Simulation summary

Q: What does r2SCAN meta-GGA give for a (110) slab of AuPdYMg (approximately 12 Å thick, with Cu on the outermost Au sites)?
A: The density of states within about 0.2 eV of the Fermi level is 0.587 states/eV per atom.

Task: estimate the r2SCAN+D3(BJ) result for the (010) surface plane of AuPdCs2O4 in Amm2 (13.0 Å thick).
Answer: density of states within about 0.2 eV of the Fermi level 0.727 states/eV per atom

Task: estimate the HSE06 hybrid DFT result for the (101) surface plane of Cu2SiSe4 in I-42m (9.5 Å thick).
Answer: density of states within about 0.2 eV of the Fermi level 0.405 states/eV per atom

Q: What does mBEEF give for the (100) surface plane of FeHfGe in I4/mmm (3.7 Å thick)?
A: The density of states within about 0.2 eV of the Fermi level is 0.758 states/eV per atom, the spin polarisation near the Fermi level is -15.82 % and the largest spin moment on one atom is 2.123 μB.

Q: What does DFT (PBEsol) give for a (110) slab of MnTlCs2Cl6 (~8 Å thick, indexed on the ordered crystal's axes, outermost Cl replaced by I)?
A: The density of states within about 0.2 eV of the Fermi level is 0.179 states/eV per atom, the spin polarisation near the Fermi level is 85.57 % and the largest spin moment on one atom is 3.799 μB.

Task: estimate the DFT (PBEsol) result for a (100) slab of Ni5Pt2Fe2 (~12 Å thick, indexed on the ordered crystal's axes, outermost Ni replaced by Pd).
Answer: density of states within about 0.2 eV of the Fermi level 1.017 states/eV per atom, spin polarisation near the Fermi level -60.52 % and largest spin moment on one atom 2.908 μB

Task: estimate the HSE06 hybrid DFT result for PtCoIr2 in R3m.
Answer: density of states within about 0.2 eV of the Fermi level 0.512 states/eV per atom, spin polarisation near the Fermi level -3.39 % and largest spin moment on one atom 2.264 μB

Task: estimate the HSE06 hybrid DFT result for the (010) surface of Ta3Pd in Cmmm (11.0 Å film).
Answer: density of states within about 0.2 eV of the Fermi level 0.732 states/eV per atom

Q: What does HSE06 hybrid DFT give for the (111) surface of WAl in Fd-3m (10.8 Å film)?
A: The density of states within about 0.2 eV of the Fermi level is 0.295 states/eV per atom.

Q: What does DFT-LDA give for PtBa2 in R-3m?
A: The density of states within about 0.2 eV of the Fermi level is 0.528 states/eV per atom and the mean Fermi velocity is 4.284 10⁵ m/s.

Q: What does BEEF-vdW give for the (001) surface plane of SnIn2 in C2/m (6.5 Å thick)?
A: The density of states within about 0.2 eV of the Fermi level is 0.385 states/eV per atom.

Q: What does GAM give for a (001) slab of InPd (approximately 10 Å thick, with Cd on the outermost In sites)?
A: The density of states within about 0.2 eV of the Fermi level is 0.361 states/eV per atom.